Simulation summary

With GGA-PBE, we obtain for B2 RuGa in Pm-3m a D(E) averaged from about 0.4 eV below to about 0.4 eV above EF of 0.809 states/eV per atom.
With revTPSS, we obtain for Ti2NbAl9 in P-1 a D(E) averaged from about 0.4 eV below to about 0.4 eV above EF of 0.358 states/eV per atom.
With r2SCAN+SOC, we obtain for W substituting for Nb in Nb in I4/mmm (under +1.5% of biaxial strain in the (001) plane, 1 in 32) a D(E) averaged from about 0.4 eV below to about 0.4 eV above EF of 1.255 states/eV per atom.
With PBE+D3(BJ), we obtain for the point defect Sb_Nb (site 4 of 4) in Nb4Se7Te in P3m1 (1 in 12) a D(E) averaged from about 0.4 eV below to about 0.4 eV above EF of 0.685 states/eV per atom.
Calculations on TaNbVC3 in P-6 with SCAN yield a D(E) averaged from about 0.4 eV below to about 0.4 eV above EF of 0.439 states/eV per atom.
Calculations on the point defect In_Ga (site 3 of 3) in Y2CoGa8 in P4/mmm (12.5% In) with LDA yield a D(E) averaged from about 0.4 eV below to about 0.4 eV above EF of 0.340 states/eV per atom.
Calculations on a neutral Si vacancy (site 3 of 5) in Si5C3 in Pm (32-atom cell) with PBEsol+D3 yield a D(E) averaged from about 0.4 eV below to about 0.4 eV above EF of 0.106 states/eV per atom.
With GGA-PBE, we obtain for the point defect As_C in Si2GeC in P6_3mc (1 in 8) a D(E) averaged from about 0.4 eV below to about 0.4 eV above EF of 0.177 states/eV per atom.
With GGA-PBE, we obtain for Li4Au2GaPb in R3m a D(E) averaged from about 0.4 eV below to about 0.4 eV above EF of 0.288 states/eV per atom.
Calculations on the point defect Hf_Nb (site 2 of 3) in Nb4AsP3 in C2 (25% Hf) with rev-vdW-DF2 yield a D(E) averaged from about 0.4 eV below to about 0.4 eV above EF of 0.463 states/eV per atom.
With GGA-PBEsol, we obtain for Fe4AlGeO8 in F-43m (remark: doubtful) a D(E) averaged from about 0.4 eV below to about 0.4 eV above EF of 0.429 states/eV per atom and a spin polarization near the Fermi level of -93.64 %.
Calculations on VMoN2 in P-6m2 with PW91 yield a D(E) averaged from about 0.4 eV below to about 0.4 eV above EF of 0.485 states/eV per atom.